BaReF6 in R-3m | PBEsol | net magnetization: 0.38 Bohr magnetons per atom